First-principles data

| crystal | symmetry | case | method | remark | result |
|---|---|---|---|---|---|
| Ta₃TiV₂C₆ | P4mm | - | r²SCAN+SOC | - | average DOS within approximately ±0.4 eV of the Fermi level 0.433 states/eV per atom |
| Mo₃GaC₂ | P6₃/mmc | using the V₃GaC₂ cell parameters | GGA-PBEsol | - | average DOS within approximately ±0.4 eV of the Fermi level 0.621 states/eV per atom |
| HfZr₂As₄ | I4̄2d | - | rev-vdW-DF2 | - | average DOS within approximately ±0.4 eV of the Fermi level 0.251 states/eV per atom |
| TiCo₃Al₂ | P4/mmm | - | GGA-PBEsol | - | average DOS within approximately ±0.4 eV of the Fermi level 0.631 states/eV per atom; spin polarization around the Fermi energy 7.95 %; highest spin magnetic moment among all atomic sites 0.379 μ_B |
| Ca₂AgAu₃In₂ | P4̄m2 | - | r²SCAN | - | average DOS within approximately ±0.4 eV of the Fermi level 0.364 states/eV per atom; maximum phonon frequency at Γ (simulation cell) 200.7 cm^-1; energy relative to the composition-weighted average of CaAg₂In and CaAu₂In in their Fm3̄m forms -4.707 meV/atom |
| FeRh2In | R-3m | +2% biaxial strain in the (0001) plane, other dimensions held | r²SCAN | not the ground state | average DOS within approximately ±0.4 eV of the Fermi level 0.616 states/eV per atom; maximum phonon frequency at Γ (simulation cell) 199.3 cm^-1; highest spin magnetic moment among all atomic sites 3.586 μ_B; energy relative to the unstrained structure 15.61 meV/atom; average in-plane stress (tensile positive) 7.926 GPa |
| GeTe2 | P21/c | on the lattice of SiTe2 | DFT-LDA | - | average DOS within approximately ±0.4 eV of the Fermi level 0.229 states/eV per atom |
| Ga₅B₃Sb₈ | R3m | - | DFT-LDA | - | average DOS within approximately ±0.4 eV of the Fermi level 0.055 states/eV per atom |
| HfMoN₂ | P312 | - | r²SCAN | - | average DOS within approximately ±0.4 eV of the Fermi level 0.309 states/eV per atom |
| Hf2SSeTe2 | P3m1 | - | HSE06+D3(BJ) | - | average DOS within approximately ±0.4 eV of the Fermi level 0.166 states/eV per atom |
| PtB | C2/m | - | GGA-PBEsol | - | average DOS within approximately ±0.4 eV of the Fermi level 0.264 states/eV per atom |
| Ru3CdSiGe | I4/mmm | - | BEEF-vdW | - | average DOS within approximately ±0.4 eV of the Fermi level 0.696 states/eV per atom |
| BaInZnGa₂ | F222 | - | HSE | - | average DOS within approximately ±0.4 eV of the Fermi level 0.267 states/eV per atom; maximum phonon frequency at Γ (simulation cell) 202.8 cm^-1 |
| Ag₂Au₂Sn | Cm | - | GGA-PBEsol | - | average DOS within approximately ±0.4 eV of the Fermi level 0.288 states/eV per atom; G_Hill 24.47 GPa; isotropic Young's modulus in the Voigt–Reuss–Hill (VRH) scheme 68.73 GPa; maximum phonon frequency at Γ (simulation cell) 139.0 cm^-1; energy relative to the composition-weighted average of Ag₄Sn and Au₄Sn in their I4/m forms -35.12 meV/atom; Poisson's ratio from the Hill-averaged bulk and shear moduli 0.405 |
| Co₆ZnGaSn₄ | P6/mmm | - | AM05 | - | average DOS within approximately ±0.4 eV of the Fermi level 1.112 states/eV per atom; spin polarization around the Fermi energy -45.91 %; highest spin magnetic moment among all atomic sites 0.744 μ_B |
| Ca₂MnNi₂ | C2/m | - | GGA-PBEsol | - | average DOS within approximately ±0.4 eV of the Fermi level 0.723 states/eV per atom; G_Hill 34.79 GPa; isotropic Young's modulus in the Voigt–Reuss–Hill (VRH) scheme 88.43 GPa; highest spin magnetic moment among all atomic sites 3.401 μ_B; Poisson's ratio from the Hill-averaged bulk and shear moduli 0.271; speed of sound (longitudinal, polycrystalline) 4.948 km s⁻¹ |
| In₇Sn₂ | P3̄1m | - | HSE12s+SOC | - | average DOS within approximately ±0.4 eV of the Fermi level 0.414 states/eV per atom |
| WHf₃Te₈ | P6̄m2 | - | optB88-vdW | - | average DOS within approximately ±0.4 eV of the Fermi level 0.314 states/eV per atom |
| Sc₄InAl | Amm2 | - | GGA-PBEsol | - | average DOS within approximately ±0.4 eV of the Fermi level 1.155 states/eV per atom |
| Hf3N2 | C2/m | - | r²SCAN+D3(BJ) | - | average DOS within approximately ±0.4 eV of the Fermi level 0.292 states/eV per atom; maximum phonon frequency at Γ (simulation cell) 539.2 cm^-1 |
| CaPd₂As₄ | I4/mmm | - | revTPSS | - | average DOS within approximately ±0.4 eV of the Fermi level 0.341 states/eV per atom |
| Ta₅Nb₃Pt₂ | Amm2 | - | r²SCAN+D3(BJ) | - | average DOS within approximately ±0.4 eV of the Fermi level 0.975 states/eV per atom; energy relative to the composition-weighted average of Ta₄Pt and Nb₄Pt in their Fmmm forms 1.489 meV/atom |
| V3Ag2 | Fmmm | - | N12 | - | average DOS within approximately ±0.4 eV of the Fermi level 0.898 states/eV per atom |
| Cu₂GeTe₃ | P31m | - | GGA-PBEsol | - | average DOS within approximately ±0.4 eV of the Fermi level 0.462 states/eV per atom; G_Hill 9.45 GPa; isotropic Young's modulus in the Voigt–Reuss–Hill (VRH) scheme 26.85 GPa; single-crystal elastic constant C11 71.10 GPa; single-crystal elastic constant C12 58.75 GPa; single-crystal elastic constant C13 37.85 GPa |